Simulation summary

formula	space group	method	remark	net spin moment [μB/atom]
LiBeP	P63mc	DFT (r2SCAN)	-	0.00
Pb2PoS	R-3m	r²SCAN+rVV10	-	0.00
Fe7CuAl14	P4/mmm	DFT (r2SCAN)	-	0.00
Fe5Ni5Si6	Amm2	DFT-PBEsol	-	0.00
NiCu2GeP4	I-4	r²SCAN+rVV10	-	0.00
NaCuIn2Te4	I-4	r²SCAN+rVV10	-	0.00
GeNbO	P-421m	DFT (r2SCAN)	the magnetic order is undecided	0.03
Sc2Hf4O11	Amm2	DFT (r2SCAN)	-	0.00